Calculated properties

## Sn2Mo2S7Te (Cm), Se on the S site (site 4 of 5), 1 out of 28
optB88-vdW results
remark: doubtful: it includes the strain energy of another functional's geometry
substitution energy E_sub: 0.47 eV

## indium aluminum arsenide InAlAs2 (Amm2), Si on the As site (next to 1 As), 1 out of 18
N12 results
remark: doubtful: it includes the strain energy of another functional's geometry
substitution energy E_sub: 0.18 eV

## Dion–Jacobson layered perovskite CsSr2Nb3O10, Ir on the Nb site (6-fold site), 1 out of 6
DFT (LDA) results
remark: doubtful: it includes the strain energy of another functional's geometry
substitution energy E_sub: 7.67 eV

## titanium carbide Ti8C5 (R-3m), Sn on the Ti site (3-fold site), 1 out of 16
hybrid DFT (HSE06) results
substitution energy E_sub: 2.48 eV

## NbW3S7Se (Cm), As on the S site (site 4 of 7), 1 out of 14
rVV10 results
substitution energy E_sub: 2.19 eV

## potassium tin hydride KSnH (P-1), As on the Sn site, 1 out of 12
hybrid DFT (HSE06) results
substitution energy E_sub: 0.32 eV

## MgGa3 (Pm-3m), Pb substituting for Ga, 1 in 24
N12 results
remark: doubtful: it includes the strain energy of another functional's geometry
substitution energy E_sub: 0.80 eV

## Ti6FeIn2 (P-62m), W substituting for Ti (13-fold site), 1 in 18
r2SCAN+SOC results
remark: doubtful: it includes the strain energy of another functional's geometry
substitution energy E_sub: 1.13 eV

## 1T-hafnium ditelluride, Zr on the Hf site, 1 out of 9
SevenNet-l3i5 (machine-learned potential) results
remark: doubtful: it includes the strain energy of another functional's geometry
substitution energy E_sub: -0.18 eV

## aluminum nitride (Fm-3m), Cr on the Al site, 1 out of 27
PET-OMat-S+D3(BJ) (machine-learned potential) results
substitution energy E_sub: 1.97 eV

## sodium neptunium oxide Na5NpO6 (C2/m), K on the Na site (site 3 of 3), 1 out of 15
DFT (r2SCAN) results
substitution energy E_sub: 0.76 eV

## hafnium niobium aluminum carbide Hf4Nb2Al3C3 (C2/c), In on the Al site (site 2 of 2), 1 out of 6
hybrid DFT (HSE06) results
substitution energy E_sub: 0.16 eV